DFT results

| formula | symmetry | theory | calculated band gap [eV] |
|---|---|---|---|
| CdIn2SeS3 | No. 44 | DFT-HSE06 | 1.76 |